{"compound": "monoclinic hafnium(IV) oxide", "space_group": "P2₁/c, no. 14", "system": "complex formed by an oxygen-site vacancy and lanthanum on the hafnium site, S = 1/2 center of charge 0 and roughly C1 symmetry, on the O site coordinated by 3 Hf at 2.08 Å on average", "method": "PBEsol on HSE06 geometries", "net spin on all the Hf atoms [electrons]": 0.49, "net spin on all the La atoms [electrons]": 0.20, "net spin on all the O atoms [electrons]": 0.32}